At the LAK ΔSCF on r²SCAN geometries level, an O atom (bonded to 2 Hf at 2.06 to 2.18 Å and 1 W at 2.09 Å; 2.0 Å from the defect's centre; 2.1 Å into the orthorhombic Hf0.5Zr0.5O2 from the electrode's outer plane that the polarization points away from) at an O vacancy (3.9 Å into the orthorhombic Hf0.5Zr0.5O2 from the electrode's outer plane that the polarization points away from) in a stack of orthorhombic Hf0.5Zr0.5O2 between W(001) electrodes with 6.0 more O per nm² (remark: atoms' shifts narrowly missed their lab check; one small model of the interface; the stack has a lower, rebuilt form; includes a wider rearrangement of the stack) shows an O 1s BE shift vs. the same atom without the defect of 0.41 eV.
At the HSE06 ΔSCF on r²SCAN geometries level, an O atom (neighbours Ga at 1.98 Å (which has 5 O), In at 2.07 Å (4 O), In at 2.08 Å (5 O); 3.18 Å from the defect) at an O vacancy (charge +2; the missing O was bonded to 2 In, 1 Ga and 1 Zn; nearest metals In at 2.3 Å, Zn at 2.5 Å, In at 3.0 Å, Ga at 3.3 Å and Ga at 3.4 Å) in a-InGaZnO4 cooled at a rate of 270 × 10¹² K/s (remark: not checked against measurements; a learned potential made the glass; includes a lasting rearrangement of the glass; without the cell's charged background, about 0.2 eV higher per unit of positive charge) shows an E_B(O 1s) − ⟨E_B(O 1s, defect-free film)⟩ of -0.01 eV.
According to HSE06 ΔSCF, an O atom (bonded to 1 Si at 1.63 Å and 2 Hf at 2.02 to 2.35 Å; 3.3 Å from the defect's centre; at the interface) at an O vacancy (charge -1; spin moment 1 μB; 0.2 Å into the monoclinic HfO2 from the interface) in a stack of monoclinic HfO2(001) slab supported on non-crystalline SiO2 (remark: atoms' shifts narrowly missed their lab check; one small model of the interface; the mean of any spin-split line) has a ΔE_B(O 1s) relative to the average inside defect-free monoclinic HfO2 of -0.02 eV.
According to LAK ΔSCF on r²SCAN geometries, an O atom (neighbours Ga at 1.84 Å (which has 5 O), In at 2.06 Å (6 O), In at 2.17 Å (6 O)) in amorphous In-Ga-Zn oxide (In:Ga:Zn = 4:1:1) (defect-free, quenched sample 2) (remark: not checked against measurements; a learned potential made the glass) has an E_B(O 1s) − ⟨E_B(O 1s, defect-free film)⟩ of -0.25 eV.